DFT results

Ta2N in P-31m, Mo on Ta's site, rich limits set by the pure elements or spontaneous vacancies, ignoring other compounds; PBEsol on r2SCAN geometries (remark: not checked against measurements); heat of solution of bulk molybdenum at the Ta-rich limit 0.97 eV; heat of solution of bulk molybdenum at the N-rich limit -0.61 eV
the reaction MoF4* → MoF3* + F* on Si-terminated Mo3Si(110); optB88-vdW//rev-vdW-DF2 (remark: this method puts whole depositions too far uphill; a bond is so stretched that an adsorbate may be little more than its pieces); reaction energy at infinite separation of the adsorbed species -0.45 eV
Σ21 (541)[-111] symmetric tilt grain boundary in diamond-cubic Si; r2SCAN meta-GGA (remark: may depend on the cell's size); largest interstitial site radius, taken to the nearest atomic centre rather than the atom's surface 2.69 angstrom
gaseous SnMe2(tBu), name: (tert-butyl)dimethyltin; r2SCAN-D4//ωB97X-D3(BJ) (remark: not checked against measurements); vertical ionisation energy (VIE) 6.97 eV; IP_ad 6.24 eV; vertical electron affinity 0.96 eV; adiabatic electron affinity (EA_a) 1.62 eV; anion VDE 1.93 eV
methylated a-SiO2 slab modeling SiOCH, bearing 2.8 Si-CH3 groups and 1.4 OH groups per nm², reaction [C2H3O2]* + Hf(NMe2)4 → NMe2* + [C2H3O2]Hf(NMe2)3 (Hf(NMe2)4 = tetrakis(dimethylamido)hafnium) at a full inhibitor layer of acetic acid (bound by AcOH + OH* → C2H3O2* + H2O; 0.7 per nm²), lateral cell area: 1.45 nm²; ωB97M-V//r2SCAN+rVV10 (remark: not checked against measurements; a higher saddle may lie on the way; an unconfirmed saddle; one patch of a glass that a learned potential made; the slab may have a lower form); transition-state energy relative to the separated reactants 0.06 eV; activation barrier from the adsorbed state 0.95 eV
centrosymmetric orthorhombic (Pbcn) HfO2 with Ti dopants on 6.25% of the metal sites, unstressed, disorder represented by a single Hf30Ti2O64 quasirandom cell; r2SCAN+rVV10; V per cation 36.02 Å3
amorphous mixed oxide of indium, gallium and zinc in the atomic proportions 4:1:1, In atom (with a share of the trapped electrons; neighbours O at 2.07, 2.11 and 2.16 Å; nearest metal In at 2.69 Å; 4.13 Å from the defect) at interstitial H (charge -1; as a hydroxyl; nearest metals In at 2.4 Å, In at 2.4 Å, In at 2.5 Å, In at 2.9 Å and Ga at 3.0 Å); HSE06 on r2SCAN geometries (remark: such values missed their lab check, which had only other elements; a learned potential made the glass; metals trap two of the electrons, and in HSE06 such forms are almost never as stable as charge +1; includes a lasting rearrangement of the glass); ¹¹⁵In quadrupolar coupling constant C_Q -305 MHz; electric field gradient asymmetry parameter 0.55
oxygen vacancy with incorporated sulfur near the interface between amorphous Al2O3 and the amorphous InGaZn4O7 beneath it, 0.1 Å into the a-Al2O3 from interface 1; r2SCAN meta-GGA (remark: one site in one model; a nearby site is lower; a lower state of another sort isn't counted; a lower structure may be missing; includes a wider rearrangement of the stack; not checked against measurements); passivation reaction energy (negative if exothermic) exchanging atoms with orthorhombic S8 (Fermi level at mid-gap of amorphous InGaZn4O7) 0.25 eV; passivation reaction energy (negative if exothermic) from H2S, releasing H2, Fermi level at mid-gap of amorphous InGaZn4O7 0.53 eV